Relaxed structures from a DFT study of the aqueous oxidation of the Si-Ge bond of Si(GeH3)2(OH)-GeH3 (a cluster model of SiGe) by H2SO5; 3 further explicit waters, its parts already together, multistep oxidation

They can include metastable forms and fragments. Learned potentials proposed many of the starting structures.

The reactants' complex (3 Ge, 18 H, 9 O, 1 S and 1 Si atoms, singlet), relaxed in B3LYP-D4 in a continuum of water:
32
pbc="F F F"
O 1.118 0.895 0.848
Si 1.795 0.614 -0.674
Ge 1.15 2.368 -2.174
Ge 4.173 0.608 -0.39
Ge 1.119 -1.523 -1.526
O -1.912 0.373 -0.669
O -2.876 1.323 -0.178
S -2.371 1.936 1.275
O -2.317 0.794 2.187
O -3.436 2.873 1.534
O -1.06 2.524 1.03
O -0.817 -2.906 1.471
O -2.98 -1.981 0.063
O -0.14 -0.7 2.453
H 0.374 1.545 0.888
H 1.898 2.19 -3.511
H -0.364 2.361 -2.459
H 1.528 3.746 -1.589
H 4.865 0.301 -1.734
H 4.679 1.976 0.115
H 4.605 -0.469 0.63
H 1.53 -2.659 -0.562
H -0.4 -1.625 -1.765
H 1.836 -1.771 -2.872
H -2.325 -0.498 -0.404
H -0.985 -0.158 2.431
H -0.148 -3.245 0.854
H -1.6 -2.673 0.913
H -3.748 -1.881 0.65
H -3.303 -2.501 -0.691
H 0.485 -0.201 1.828
H -0.375 -1.635 2.029

The products' complex (3 Ge, 18 H, 9 O, 1 S and 1 Si atoms, singlet), relaxed in B3LYP-D4 in a continuum of water:
32
pbc="F F F"
O 0.586 1.289 0.159
Si 0.613 0.602 -1.363
Ge -0.174 2.196 -2.966
Ge 2.872 -0.13 -1.675
Ge -0.379 -2.434 -1.843
O -0.469 -0.656 -1.356
O -2.83 -0.056 -0.367
S -2.696 0.068 1.211
O -2.11 -1.185 1.687
O -4.05 0.301 1.664
O -1.799 1.217 1.452
O 1.583 0.21 2.317
O 0.487 -2.041 1.95
O -0.243 1.271 3.765
H -0.301 1.403 0.589
H 0.732 3.444 -3.011
H -0.204 1.574 -4.378
H -1.606 2.651 -2.611
H 3.004 -0.959 -2.967
H 3.801 1.096 -1.785
H 3.335 -0.994 -0.484
H -0.246 -2.444 -3.37
H 0.857 -2.996 -1.129
H -1.704 -3 -1.331
H -1.945 -0.301 -0.784
H 0.939 0.656 2.985
H 1.363 0.667 1.444
H 1.207 -0.752 2.185
H 0.796 -2.462 1.132
H -0.445 -1.766 1.776
H -0.076 2.177 4.071
H -0.899 1.354 3.036

The reactants' complex (3 Ge, 18 H, 9 O, 1 S and 1 Si atoms, singlet), relaxed in B3LYP-D4 in a continuum of water:
32
pbc="F F F"
O -0.682 1.726 -1.7
Si -0.255 0.579 -0.399
Ge 2.105 0.898 -0.134
Ge -0.982 -1.472 -1.405
Ge -1.605 1.447 1.378
O 0.374 -1.148 1.651
O 1.022 -2.317 1.12
S 2.129 -2.92 2.224
O 3.098 -1.862 2.437
O 2.604 -4.049 1.446
O 1.354 -3.261 3.404
O -0.266 1.069 -4.111
O -1.862 -2.174 2.582
O -0.285 4.191 -1.237
H -0.514 2.736 -1.545
H 2.454 1.281 1.316
H 2.547 2.05 -1.065
H 2.894 -0.366 -0.52
H -1.896 -1.126 -2.6
H 0.214 -2.288 -1.927
H -1.78 -2.327 -0.405
H -1.01 1.095 2.752
H -3.039 0.887 1.291
H -1.67 2.983 1.241
H -1.67 -2.956 3.124
H 0.665 4.388 -1.182
H -0.662 0.192 -4.248
H 0.68 0.952 -4.3
H -0.479 -1.536 2.026
H -2.359 -2.517 1.821
H -0.631 4.369 -0.346
H -0.496 1.477 -2.688

The products' complex (3 Ge, 18 H, 9 O, 1 S and 1 Si atoms, singlet), relaxed in B3LYP-D4 in a continuum of water:
32
pbc="F F F"
O -0.747 1.259 -1.535
Si 0.019 0.063 -0.486
Ge 2.292 0.811 -0.38
Ge -0.488 -1.986 -1.614
Ge -0.845 1.545 2.212
O -0.824 0.249 0.905
O 1.45 -1.952 0.816
S 1.534 -2.235 2.252
O 1.39 -1.035 3.071
O 2.682 -3.059 2.609
O 0.29 -3.178 2.598
O -0.903 0.952 -4.038
O -1.969 -1.999 1.983
O -0.378 3.687 -0.916
H -0.622 2.264 -1.304
H 2.846 0.843 1.053
H 2.401 2.239 -0.969
H 3.175 -0.117 -1.237
H -1.497 -1.73 -2.756
H 0.796 -2.569 -2.229
H -1.101 -3.011 -0.647
H -1.288 0.792 3.467
H -1.87 2.583 1.732
H 0.578 2.108 2.283
H -0.588 -2.726 2.363
H 0.567 3.786 -0.712
H -1.183 0.037 -4.211
H -0.039 1.038 -4.474
H -1.663 -1.169 1.546
H -2.381 -2.515 1.272
H -0.84 3.892 -0.085
H -0.794 1.133 -2.567

An intermediate (3 Ge, 18 H, 9 O, 1 S and 1 Si atoms, singlet), relaxed in B3LYP-D4 in a continuum of water:
32
pbc="F F F"
O -1.204 2.017 -1.512
Si -0.446 0.609 0.159
Ge 1.774 1.357 -0.353
Ge -1.524 -1.116 -1.118
Ge -1.789 1.988 1.587
O 0.02 -0.69 1.349
O 0.763 -0.153 2.489
S 0.248 -0.888 3.895
O -1.185 -0.722 3.955
O 1.027 -0.13 4.847
O 0.668 -2.288 3.756
O -0.058 1.355 -3.838
O 1.216 -2.897 1.299
O 1.51 -0.875 -3.394
H -0.992 2.949 -1.35
H 2.366 2.143 0.837
H 1.838 2.26 -1.598
H 2.682 0.128 -0.594
H -0.541 -2.281 -1.371
H -2.712 -1.673 -0.306
H -2.044 -0.61 -2.473
H -3.124 1.281 1.903
H -2.106 3.337 0.911
H -1.076 2.283 2.921
H 0.7 -3.633 0.917
H 2.189 -0.672 -2.731
H 0.488 0.546 -3.684
H -0.719 1.09 -4.496
H 0.733 -2.008 1.074
H 1.099 -2.916 2.304
H 0.99 -1.589 -2.99
H -0.791 1.797 -2.396
